We ran DFT-LDA on Pb3SnTi2O9 (Cm, no. 8) (+0.5% uniaxial strain along [010]) (remark: doubtful: the cell may not be fully relaxed) and found that its harmonic mean of the directional hole effective masses is 0.590 mₑ, its ΔE vs. the undeformed cell is 0.233 meV atom⁻¹ and its tension-positive uniaxial stress is 1.151 GPa.
When Ba2SrSn3O9 (P-3m1) is calculated with rigid-ion Morse (force field), the lowest zone-center optical phonon frequency (negative if imaginary) is 96.35 cm-1.
When Nb2S2SeTe (P3m1) (P3m1 order with 31% unlike pairs) is calculated with PBE+D3(BJ), the ΔE relative to the P3m1 ordered structure (23% unlike pairs) is -12.14 meV atom⁻¹.
We ran DFT-LDA on Pd3Au5 (P4mm, no. 99) (remark: doubtful: it includes the strain energy of another functional's geometry) and found that its ΔHf is 0.00 eV atom⁻¹.
When Nb2Mo3 (C2/m, no. 12) is calculated with r2SCAN meta-GGA, the shortest Mo–neighbor distance in the first coordination shell is 2.743 Å and the largest Mo–ligand distance in the first coordination shell is 2.789 Å.
When CoVSe4 (Cmmm, no. 65) (at 5 GPa) is calculated with DFT-LDA, the average volume per atom is 17.4 Å3/atom.
When NiAl2 (I4/mmm) is calculated with r2SCAN+rVV10, the average volume per atom is 13.0 Å3/atom.
When TiSi2O6 (C2/c, no. 15) is calculated with HSE06 hybrid DFT, the computed minimum direct band gap is 5.131 eV.
We ran PET-MAD-S 1.6+D3(BJ) (machine-learned potential) on ordered In0.875Ga0.125Te0.125Se0.875 (P3m1, no. 156) and found that its second-order elastic constant C44 is 9.43 GPa.
We ran DFT (PBE) on YAl2BN4 (Pm, no. 6) and found that its ⟨dNN⟩ (Y site, 4-fold coordination) is 2.379 Å.
We ran rev-vdW-DF2 on CdZnSeTe (Pmm2) (-2% biaxial strain in the (001) plane) (remark: without LO-TO splitting) and found that its maximum zone-center phonon frequency (no LO-TO splitting) is 212 cm-1.
When Nb3Zr2N5 (R-3m, no. 166) is calculated with DFT-LDA, the crystallographic density Dx is 8.179 g/cm^3, the avg. NN distance rNN is 2.199 Å, the unit-cell edge length a is 3.121 Å, the unit-cell parameter c is 38.34 Å and the ⟨dNN⟩ (Nb site, 6-fold coordination) is 2.194 Å.
When bcc iron (Im-3m, no. 229) is calculated with DFT-LDA, the elastic Debye temperature θD is 553.3 K. As measured, it has a Debye temperature of 467 K (α, bcc).
When ordered W0.25Mo0.75 (R-3m, no. 166) (-1.2% uniaxial strain along [1-100]) is calculated with DFT (PBE), the unit-cell edge length a is 8.886 Å, the unit-cell parameter c is 2.759 Å, the crystallographic density Dx is 12.37 g/cm^3, the avg. NN distance rNN is 2.715 Å, the shortest W–neighbor distance in the first coordination shell is 2.715 Å and the largest W–ligand distance in the first coordination shell is 2.759 Å.
We ran Tersoff (force field) on Ge3Si (P3m1) (-1.5% uniaxial strain along [0001]) and found that its lowest zone-center optical phonon frequency (negative if imaginary) is 116.8 cm-1.
When TaVNb2O10 (Cm, no. 8) (at 5 GPa) is calculated with r2SCAN meta-GGA (remark: doubtful: the cells may differ in a second way, such as a distortion that only some of them made, so their differences needn't come from the stated change), the shortest V–neighbor distance in the first coordination shell is 1.700 Å and the largest V–ligand distance in the first coordination shell is 2.032 Å.
When YNb (Cm, no. 8) is calculated with DFT (PBE), the ΔHf is 0.30 eV atom⁻¹.
When Y6ScInN8 (C2/m) is calculated with mBJ, the CBM effective mass is 0.36 mₑ.
When CdSnS2 (P3m1, no. 156) (on the lattice of CdZnS2) is calculated with LDA (VWN) (remark: doubtful: the gap is so narrow that the bands may be crossed or inverted), the computed minimum direct band gap is 0.346 eV.
When MgCu2Se2 (P-4m2) (+1% uniaxial strain along [100]) is calculated with PBE+D3(BJ), the average volume per atom is 19.4 Å3/atom.
We ran PET-OMat-S (machine-learned potential) on IrPt3Ge4 (Pm, no. 6) (remark: without LO-TO splitting) and found that its maximum zone-center phonon frequency (no LO-TO splitting) is 248 cm-1.
We ran Stillinger-Weber (force field) on a nanosheet of ordered Mo0.5W0.5S2 and found that its lowest zone-center optical phonon frequency (negative if imaginary) is 141.7 cm-1.
We ran PET-OMat-S (machine-learned potential) on TlInClBr (P4mm) (+2% uniaxial strain along [001], other dimensions held) and found that its ΔE vs. the undeformed cell is 0.539 meV atom⁻¹ and its tension-positive uniaxial stress is 0.269 GPa.
When ordered Sn0.25Si0.75 (P3m1, no. 156) (-0.8% uniaxial strain along [11-20]) is calculated with PET-OMAD-S (machine-learned potential), the average volume per atom is 23.2 Å3/atom.